formula  symmetry  case  method  remark  IP [eV]
Cs₂CdAsH  P2₁/m  (010) face, 4.5-Å-thick slab  HSE06  -  3.11
RbNiBr₃ (rubidium nickel tribromide)  P6₃/mmc  (101̄0) face, 18.8-Å-thick slab  HISS  not the ground state  6.67
Pb2SeTe  P2/m  (110) surface, 11.5 Å film  EV93  -  4.29
barium iodide (BaI₄)  P1̄  (100) face, 5.7-Å-thick slab  MS1  -  6.52
CaB₂C₂  I4/mcm  (100) face, 5.3-Å-thick slab  PBEsol  -  4.87
CaCu₂GeS₄  I4̄2m  (100) face, 11.6-Å-thick slab  r2SCAN  -  5.11
anatase hafnia  -  (110) face, 4.2-Å-thick slab  PBEsol  -  5.34
SnSSe  -  neutral Sn monovacancy (next to 4 S and 2 Se) in a sheet, supercell of 24 atoms  PBEsol  -  5.76
HgGa₄As₄S  R3m  (112̄0) face, 6.0-Å-thick slab  PBEsol  -  5.21
RaO (radium oxide)  P6₃/mmc  (112̄0) face, 7.8-Å-thick slab  PBEsol  -  2.13
cesium gold fluoride (CsAu₂F₇)  C2/c  (001) face, 9.4-Å-thick slab  HISS+SOC  -  9.80
silver aluminum fluoride (Ag₂AlF₅)  -  slab cut parallel to the (010) plane, thickness ≈ 14 Å, indices referred to the ordered cell  r2SCAN  -  7.10
MgGeF₄  P1  2D form, 2L  HLE16  -  8.29
SiP (silicon phosphide)  R3̄m  2D form, 3L  r2SCAN+D3(BJ)  -  5.31
intermetallic LiSrBi  Pnma  (100) face, 4.0-Å-thick slab  MVS  -  2.84
orthorhombic inverse perovskite Sr₃SiO  -  (100) face, 14.1-Å-thick slab  r2SCAN  -  1.84
tin zinc telluride (SnZnTe₂)  P6₃mc  2D form, 2L  HSE06+D3(BJ)  doubtful  6.09
HgZnSSe  P222₁  (110) face, 8.1-Å-thick slab  AM05  -  5.59
B₄NP₂As  Cm  (010) face, 4.6-Å-thick slab  TM  -  5.73
ordered Si₀.₅Ge₀.₂₅Sn₀.₂₅  Fmm2  (110) face, 13.0 Å thick hydrogen-passivated film  LDA  -  4.33
NaO2  Pa-3  (001) surface, 10.9 Å film  HSE06  -  5.24
ordered Zr₀.₅Ti₀.₅O₂  P2₁  (001) face, 10.2-Å-thick slab  PBEsol  -  4.06
Hf₂Zr₃S₇Se₃  -  Ti atom occupying a Hf lattice site (next to 2 S and 4 Se) in a sheet, 1 in every 4 substituted  HSE06  -  6.49
manganese chromium oxide (MnCr₂O₈)  P3̄  2D form, 2L  LDA  -  8.54
ZrSn₂SSe₅  Cm  2D form, 1 layer thick  HSE12s  -  6.59
Cs2AgVS4  Fddd  (010) surface, 13.9 Å film  LDA  -  4.45
Mn₂GeBr₆  C2/m  2D form, 1 layer thick  vdW-DF-C09  -  6.02
HfS₂ (hafnium disulphide)  -  2D form  MGGAC  -  7.18
Mg₂SnSiAs₄  I4̄  (100) face, 15.0-Å-thick slab  PBEsol  -  4.96
GeO (germanium(II) oxide)  -  2D form  LDA  -  5.98
CsPSSe₂  Immm  (110) face, 22.7-Å-thick slab  HISS  -  5.81
magnesium bismuth telluride (MgBi₂Te₄)  R3̄m  2D form, 1 layer thick  rev-vdW-DF2  -  5.36